Simulation summary

formula & system & theory & remark & infrared intensity per cell for polarization perpendicular to the surface [km/mol] \\
\hline
α-cristobalite SiO2(101) with 4.9 single silanols per nm² & band of the bend of OH bonded to Si (mixed with the Si-O stretch of OH bonded to Si; motion of the slab's own bonds; the higher in wavenumber of 2 such; 2 modes per cell) at the reacting site after the step O-SiMe3* + AlCl3 → O-AlCl2* + SiMe3Cl (earlier: SiMe3(NMe2) binds at O-H and loses NMe2 as HNMe2), 1.6 nm² cell & GGA-PBEsol & not checked against measurements; the product may have lower forms & 5.0 \\